vdW-DF2 gives Pt(MeCp)Me3 adsorbed on Ru(0001), with a quarter layer of O in hcp hollows (2×2) (coverage 0.99 per nm², intact) (remark: not checked against measurements; partly dissociated, with a bond stretched by over 18%) an adsorption energy E_ads (negative = exothermic) of -0.57 eV.
RPA@PBEsol//r²SCAN+rVV10 predicts that H2O adsorbed on hydroxylated monoclinic HfO2(-111), with 2.3 terminal OH, 2.3 bridging OH and 2.3 H2O per nm² (intact molecule, surface coverage 0.76 nm^-2) (remark: not checked against measurements) has an adsorption energy E_ads (negative = exothermic) of -0.89 eV.
r²SCAN+rVV10 predicts that SiH(NMe2)3 adsorbed on α-cristobalite SiO2(101) with 4.9 single silanols per nm² (intact molecule, surface coverage 0.61 nm^-2) (remark: this method missed its lab check) has an adsorption energy E_ads (negative = exothermic) of -0.96 eV.
RPBE-D3//r²SCAN+rVV10 gives O3 adsorbed on hydroxylated α-Al2O3(0001), with 15.3 bridging OH per nm² (coverage 0.73 per nm², intact) (remark: not checked against measurements; the gap nearly closes, so it's sensitive to the cell and method) an adsorption energy E_ads (negative = exothermic) of -0.38 eV.
r²SCAN+rVV10 predicts that TaCl5 at the CH3-terminated Si(111) surface, one CH3 per topmost Si (intact molecule, surface coverage 0.87 nm^-2) (remark: not checked against measurements; the gap nearly closes, so it's sensitive to the cell and method) has an adsorption energy E_ads (negative = exothermic) of -0.41 eV.
rev-vdW-DF2//r²SCAN+rVV10 gives NH3 on β-Si3N4(0001) with surface coverages of 6.0 OH/nm² and 6.0 NH/nm² (intact molecule, surface coverage 0.67 nm^-2) (remark: not checked against measurements; the surface is metastable, as it has a lower form) an adsorption energy E_ads (negative = exothermic) of -0.66 eV.
r²SCAN+rVV10//rev-vdW-DF2 gives MoCp2Cl2 adsorbed on Mo(110) (remark: the same calculation in rev-vdW-DF2 missed its lab check; some starts fell apart, so it may be short-lived) an E_ads (negative if bound) of -3.61 eV and a ΔE_form (ref. Mo(s), CH4(g), HCl(g), H2(g)) of 8.55 eV.
rev-vdW-DF2 gives SiHF3 adsorbate on the silicon-terminated (112) face of tetragonal-phase MoSi2 (remark: this method missed its lab check) an E_ads (negative if bound) of -0.23 eV and an E_f [HF(g)/SiH4(g)/H2(g) reference] of -4.14 eV.
rev-vdW-DF2 predicts that RuCp2 adsorbed on Al-terminated RuAl(100) (remark: this method missed its lab check) has an E_ads (negative if bound) of -0.56 eV and an E_form (ref. Ru(s), CH4(g), H2(g)) of 11.40 eV.
ωB97M-V//r²SCAN+rVV10 predicts that NH3 adsorbed on bare monoclinic ZrO2(-111) (coverage 0.75 per nm², intact) has an adsorption energy E_ads (negative = exothermic) of -1.34 eV.
r²SCAN+rVV10//rev-vdW-DF2 predicts that the SiBr3N(CH3)2 adsorbate on (021)-oriented C49 TiSi2 terminated by its Si plane (lattice constants a < c < b) (remark: the same calculation in rev-vdW-DF2 missed its lab check) has an E_ads (negative if bound) of -0.76 eV and a formation energy w.r.t. CH4(g), NH3(g), SiH4(g), HBr(g) and H2(g) of -1.62 eV.
HSE06-D3//r²SCAN+rVV10 gives SiH4 adsorbate on a GaN(10-10) slab whose top Ga each carry one F and whose top N each carry one H (intact molecule, surface coverage 1.01 nm^-2) (remark: not checked against measurements) an adsorption energy E_ads (negative = exothermic) of -0.36 eV.